DFT results

We ran DFT (r2SCAN) on InGaP2 in P3m1 (1 + 1 superlattice) and found that its Voigt–Reuss–Hill shear modulus is 42.60 GPa, its Young's modulus (Voigt–Reuss–Hill average) is 107.4 GPa, its Poisson's ratio from the Hill-averaged bulk and shear moduli is 0.261, its estimated Vickers hardness (empirical correlation) is 6.433 GPa, its polycrystalline P-wave velocity is 5.435 km s⁻¹ and its transverse acoustic velocity v_T in polycrystalline form is 3.091 km s⁻¹.
When AgGaSSe in No. 25 ((3+3) SL) is calculated with DFT (r2SCAN), the Voigt–Reuss–Hill shear modulus is 19.91 GPa, the Young's modulus (Voigt–Reuss–Hill average) is 54.07 GPa, the Poisson's ratio from the Hill-averaged bulk and shear moduli is 0.358, the polycrystalline P-wave velocity is 4.161 km s⁻¹, the transverse acoustic velocity v_T in polycrystalline form is 1.959 km s⁻¹ and the Debye temperature Θ_D from the average sound velocity is 230.5 K.
When BaPb4Sr in No. 10 ((1+1) SL) is calculated with vdW-DF2, the Voigt–Reuss–Hill shear modulus is 12.17 GPa, the Young's modulus (Voigt–Reuss–Hill average) is 31.50 GPa, the Poisson's ratio from the Hill-averaged bulk and shear moduli is 0.294, the polycrystalline P-wave velocity is 2.416 km s⁻¹, the transverse acoustic velocity v_T in polycrystalline form is 1.305 km s⁻¹ and the Debye temperature Θ_D from the average sound velocity is 125.9 K.
We ran PET-OMat-S+D3(BJ) (machine-learned potential) on AlPSbTl in No. 25 and found that its Voigt–Reuss–Hill shear modulus is 23.69 GPa, its Young's modulus (Voigt–Reuss–Hill average) is 61.88 GPa, its highest Gamma-point phonon wavenumber of the calculated cell is 375.8 1/cm, its Poisson's ratio from the Hill-averaged bulk and shear moduli is 0.306, its polycrystalline P-wave velocity is 3.867 km s⁻¹ and its transverse acoustic velocity v_T in polycrystalline form is 2.044 km s⁻¹.
When CaGe2O6Sr in No. 51 ((2+2) SL) is calculated with DFT (PBEsol), the Voigt–Reuss–Hill shear modulus is 125.5 GPa, the Young's modulus (Voigt–Reuss–Hill average) is 307.5 GPa, the Poisson's ratio from the Hill-averaged bulk and shear moduli is 0.225, the polycrystalline P-wave velocity is 7.867 km s⁻¹, the transverse acoustic velocity v_T in polycrystalline form is 4.687 km s⁻¹ and the Debye temperature Θ_D from the average sound velocity is 700.6 K.
When BRuY2Zn in No. 123 is calculated with MACE-MPA-0 (machine-learned potential), the Voigt–Reuss–Hill shear modulus is 30.10 GPa, the Young's modulus (Voigt–Reuss–Hill average) is 79.96 GPa, the elastic stiffness c11 is 137.8 GPa, the elastic stiffness c12 is 35.19 GPa, the elastic stiffness c13 is 32.09 GPa and the elastic stiffness c33 is 242.9 GPa.
We ran SevenNet-0 (machine-learned potential) on BaNi2Sn2Sr in No. 11 ((2+2) SL) and found that its Voigt–Reuss–Hill shear modulus is 13.79 GPa, its Young's modulus (Voigt–Reuss–Hill average) is 35.74 GPa, its Poisson's ratio from the Hill-averaged bulk and shear moduli is 0.296, its polycrystalline P-wave velocity is 2.813 km s⁻¹, its transverse acoustic velocity v_T in polycrystalline form is 1.514 km s⁻¹ and its Debye temperature Θ_D from the average sound velocity is 168.4 K.
When Cu3Ga2Hf2Ni in No. 156 is calculated with PET-OMat-S (machine-learned potential), the Voigt–Reuss–Hill shear modulus is 59.27 GPa, the Young's modulus (Voigt–Reuss–Hill average) is 155.2 GPa, the elastic stiffness c11 is 213.1 GPa, the elastic stiffness c12 is 106.9 GPa, the elastic stiffness c13 is 91.22 GPa and the elastic stiffness c33 is 218.8 GPa.
We ran MACE-MPA-0+D3(BJ) (machine-learned potential) on ClH2I3Lu2 in No. 156 and found that its Voigt–Reuss–Hill shear modulus is 19.34 GPa, its Young's modulus (Voigt–Reuss–Hill average) is 47.37 GPa, its elastic stiffness c11 is 111.2 GPa, its elastic stiffness c12 is 31.51 GPa, its elastic stiffness c13 is 3.54 GPa and its elastic stiffness c33 is 27.03 GPa.
When LiTlCl4 in C2/m is calculated with DFT (LDA), the Voigt–Reuss–Hill shear modulus is 12.19 GPa, the Young's modulus (Voigt–Reuss–Hill average) is 31.27 GPa and the Poisson's ratio from the Hill-averaged bulk and shear moduli is 0.282.
When BiRu2Sb in No. 14 ((2+2) SL) is calculated with SevenNet-0 (machine-learned potential), the Voigt–Reuss–Hill shear modulus is 26.79 GPa, the Young's modulus (Voigt–Reuss–Hill average) is 74.90 GPa, the Poisson's ratio from the Hill-averaged bulk and shear moduli is 0.398, the polycrystalline P-wave velocity is 3.765 km s⁻¹, the transverse acoustic velocity v_T in polycrystalline form is 1.549 km s⁻¹ and the Debye temperature Θ_D from the average sound velocity is 192.9 K.
When HfNbCr4 in F-43m is calculated with MACE-MPA-0 (machine-learned potential), the Voigt–Reuss–Hill shear modulus is 69.09 GPa, the Young's modulus (Voigt–Reuss–Hill average) is 186.0 GPa, the elastic stiffness c11 is 275.5 GPa, the elastic stiffness c12 is 164.5 GPa, the elastic stiffness c44 is 79.99 GPa and the Poisson's ratio from the Hill-averaged bulk and shear moduli is 0.346.
We ran PET-MAD-S 1.6+D3(BJ) (machine-learned potential) on Ca2CdSe4Zn in No. 25 and found that its Voigt–Reuss–Hill shear modulus is 8.69 GPa, its Young's modulus (Voigt–Reuss–Hill average) is 24.47 GPa, its Poisson's ratio from the Hill-averaged bulk and shear moduli is 0.408, its polycrystalline P-wave velocity is 3.740 km s⁻¹, its transverse acoustic velocity v_T in polycrystalline form is 1.472 km s⁻¹ and its Debye temperature Θ_D from the average sound velocity is 160.4 K.
When CoFeNiPt in No. 6 ((2+2) SL) is calculated with EAM (force field), the Voigt–Reuss–Hill shear modulus is 50.58 GPa, the Young's modulus (Voigt–Reuss–Hill average) is 138.6 GPa, the Poisson's ratio from the Hill-averaged bulk and shear moduli is 0.370, the polycrystalline P-wave velocity is 4.351 km s⁻¹, the transverse acoustic velocity v_T in polycrystalline form is 1.978 km s⁻¹ and the Debye temperature Θ_D from the average sound velocity is 291.3 K.
When Nb2AsP in Cm is calculated with PET-MAD-S 1.6 (machine-learned potential), the Voigt–Reuss–Hill shear modulus is 95.54 GPa, the Young's modulus (Voigt–Reuss–Hill average) is 239.4 GPa, the Poisson's ratio from the Hill-averaged bulk and shear moduli is 0.253, the polycrystalline P-wave velocity is 6.323 km s⁻¹, the transverse acoustic velocity v_T in polycrystalline form is 3.636 km s⁻¹ and the Debye temperature Θ_D from the average sound velocity is 469.8 K.
When AgIr2Mo2PtW2 in No. 6 ((2+2) SL) is calculated with SevenNet-0 (machine-learned potential), the Voigt–Reuss–Hill shear modulus is 52.20 GPa, the Young's modulus (Voigt–Reuss–Hill average) is 148.2 GPa, the Poisson's ratio from the Hill-averaged bulk and shear moduli is 0.420, the polycrystalline P-wave velocity is 4.756 km s⁻¹, the transverse acoustic velocity v_T in polycrystalline form is 1.770 km s⁻¹ and the Debye temperature Θ_D from the average sound velocity is 239.7 K.
When NbAsP in P2/c (2 + 2 superlattice) is calculated with PET-MAD-S 1.6 (machine-learned potential), the Voigt–Reuss–Hill shear modulus is 76.04 GPa, the Young's modulus (Voigt–Reuss–Hill average) is 187.3 GPa, the Poisson's ratio from the Hill-averaged bulk and shear moduli is 0.232, the polycrystalline P-wave velocity is 5.845 km s⁻¹, the transverse acoustic velocity v_T in polycrystalline form is 3.454 km s⁻¹ and the Debye temperature Θ_D from the average sound velocity is 440.8 K.
When TaTiCo2Pt2Al2 in Pmm2 (1 + 1 superlattice) is calculated with EAM (force field), the Voigt–Reuss–Hill shear modulus is 50.87 GPa, the Young's modulus (Voigt–Reuss–Hill average) is 138.9 GPa, the highest Gamma-point phonon wavenumber of the calculated cell is 324.1 1/cm, the Poisson's ratio from the Hill-averaged bulk and shear moduli is 0.365, the polycrystalline P-wave velocity is 4.642 km s⁻¹ and the transverse acoustic velocity v_T in polycrystalline form is 2.137 km s⁻¹.
We ran DFT (PBEsol) on AgCdNaSSe in No. 156 ((1+1) SL) and found that its Voigt–Reuss–Hill shear modulus is 13.10 GPa, its Young's modulus (Voigt–Reuss–Hill average) is 35.06 GPa, its elastic stiffness c11 is 67.52 GPa, its elastic stiffness c12 is 37.40 GPa, its elastic stiffness c13 is 20.62 GPa and its elastic stiffness c33 is 45.85 GPa.
We ran SevenNet-0 (machine-learned potential) on Ca2CuGe2Ni3 in No. 156 and found that its Voigt–Reuss–Hill shear modulus is 29.10 GPa, its Young's modulus (Voigt–Reuss–Hill average) is 75.25 GPa, its elastic stiffness c11 is 164.1 GPa, its elastic stiffness c12 is 68.61 GPa, its elastic stiffness c13 is 21.79 GPa and its elastic stiffness c33 is 67.13 GPa.
We ran PET-OMAD-S (machine-learned potential) on Mg2RuAg in P4/mmm and found that its Voigt–Reuss–Hill shear modulus is 50.97 GPa, its Young's modulus (Voigt–Reuss–Hill average) is 131.0 GPa, its elastic stiffness c11 is 167.5 GPa, its elastic stiffness c12 is 53.03 GPa, its elastic stiffness c13 is 84.85 GPa and its elastic stiffness c33 is 132.8 GPa.
When OTi2Zn in No. 63 is calculated with SevenNet-0 (machine-learned potential), the Voigt–Reuss–Hill shear modulus is 54.93 GPa, the Young's modulus (Voigt–Reuss–Hill average) is 143.1 GPa, the highest Gamma-point phonon wavenumber of the calculated cell is 432.4 1/cm, the Poisson's ratio from the Hill-averaged bulk and shear moduli is 0.303, the polycrystalline P-wave velocity is 5.775 km s⁻¹ and the transverse acoustic velocity v_T in polycrystalline form is 3.071 km s⁻¹.
We ran MACE-MPA-0 (machine-learned potential) on AlGaIn2Zr4 in No. 65 ((1+1) SL) and found that its Voigt–Reuss–Hill shear modulus is 45.75 GPa, its Young's modulus (Voigt–Reuss–Hill average) is 118.8 GPa, its Poisson's ratio from the Hill-averaged bulk and shear moduli is 0.298, its polycrystalline P-wave velocity is 4.789 km s⁻¹, its transverse acoustic velocity v_T in polycrystalline form is 2.569 km s⁻¹ and its Debye temperature Θ_D from the average sound velocity is 311.1 K.
We ran PET-OMat-S (machine-learned potential) on BNb2P in No. 194 and found that its Voigt–Reuss–Hill shear modulus is 137.4 GPa, its Young's modulus (Voigt–Reuss–Hill average) is 333.6 GPa, its elastic stiffness c11 is 325.0 GPa, its elastic stiffness c12 is 105.1 GPa, its elastic stiffness c13 is 126.0 GPa and its elastic stiffness c33 is 393.9 GPa.
We ran MACE-MPA-0 (machine-learned potential) on BaMgSr2 in No. 99 and found that its Voigt–Reuss–Hill shear modulus is 9.49 GPa, its Young's modulus (Voigt–Reuss–Hill average) is 23.39 GPa, its elastic stiffness c11 is 25.96 GPa, its elastic stiffness c12 is 8.06 GPa, its elastic stiffness c13 is 10.90 GPa and its elastic stiffness c33 is 19.73 GPa.
When Al2CoCuRu in No. 99 ((1+1) SL) is calculated with PET-OMat-S (machine-learned potential), the Voigt–Reuss–Hill shear modulus is 78.34 GPa, the Young's modulus (Voigt–Reuss–Hill average) is 203.4 GPa, the Poisson's ratio from the Hill-averaged bulk and shear moduli is 0.298, the polycrystalline P-wave velocity is 6.105 km s⁻¹, the transverse acoustic velocity v_T in polycrystalline form is 3.275 km s⁻¹ and the Debye temperature Θ_D from the average sound velocity is 467.7 K.
We ran MACE-MPA-0 (machine-learned potential) on Ti4Fe2IrRh in P4/mmm (1 + 1 superlattice) and found that its Voigt–Reuss–Hill shear modulus is 71.15 GPa, its Young's modulus (Voigt–Reuss–Hill average) is 188.0 GPa, its Poisson's ratio from the Hill-averaged bulk and shear moduli is 0.321, its polycrystalline P-wave velocity is 5.551 km s⁻¹, its transverse acoustic velocity v_T in polycrystalline form is 2.848 km s⁻¹ and its Debye temperature Θ_D from the average sound velocity is 392.6 K.
When GeIr2P2Si in No. 6 ((2+2) SL) is calculated with DFT (r2SCAN), the Voigt–Reuss–Hill shear modulus is 133.9 GPa, the Young's modulus (Voigt–Reuss–Hill average) is 326.5 GPa, the Poisson's ratio from the Hill-averaged bulk and shear moduli is 0.220, the polycrystalline P-wave velocity is 6.189 km s⁻¹, the transverse acoustic velocity v_T in polycrystalline form is 3.710 km s⁻¹ and the Debye temperature Θ_D from the average sound velocity is 489.4 K.
When La2Ni4InPb in P2/m (2 + 2 superlattice) is calculated with PET-OMat-S (machine-learned potential), the Voigt–Reuss–Hill shear modulus is 27.73 GPa, the Young's modulus (Voigt–Reuss–Hill average) is 73.86 GPa, the Poisson's ratio from the Hill-averaged bulk and shear moduli is 0.332, the polycrystalline P-wave velocity is 3.562 km s⁻¹, the transverse acoustic velocity v_T in polycrystalline form is 1.787 km s⁻¹ and the Debye temperature Θ_D from the average sound velocity is 220.0 K.
We ran PET-MAD-S 1.6 (machine-learned potential) on AgCd2Li2 in No. 85 ((2+2) SL) and found that its Voigt–Reuss–Hill shear modulus is 16.04 GPa, its Young's modulus (Voigt–Reuss–Hill average) is 42.68 GPa, its Poisson's ratio from the Hill-averaged bulk and shear moduli is 0.331, its polycrystalline P-wave velocity is 3.137 km s⁻¹, its transverse acoustic velocity v_T in polycrystalline form is 1.578 km s⁻¹ and its Debye temperature Θ_D from the average sound velocity is 201.5 K.
When Ba2Mg4Au2ZnCd in P4mm (1 + 1 superlattice) is calculated with SevenNet-0 (machine-learned potential) (remark: doubtful: it relaxed to a cell whose proportions differ from the given one's by over 8%), the Voigt–Reuss–Hill shear modulus is 10.15 GPa, the Young's modulus (Voigt–Reuss–Hill average) is 27.75 GPa, the Poisson's ratio from the Hill-averaged bulk and shear moduli is 0.366, the polycrystalline P-wave velocity is 2.903 km s⁻¹, the transverse acoustic velocity v_T in polycrystalline form is 1.332 km s⁻¹ and the Debye temperature Θ_D from the average sound velocity is 148.3 K.
We ran PET-OMat-S (machine-learned potential) on FeMnP4W2 in No. 164 ((1+1) SL) and found that its Voigt–Reuss–Hill shear modulus is 101.1 GPa, its Young's modulus (Voigt–Reuss–Hill average) is 255.5 GPa, its highest Gamma-point phonon wavenumber of the calculated cell is 409.6 1/cm, its Poisson's ratio from the Hill-averaged bulk and shear moduli is 0.264, its polycrystalline P-wave velocity is 5.822 km s⁻¹ and its transverse acoustic velocity v_T in polycrystalline form is 3.298 km s⁻¹.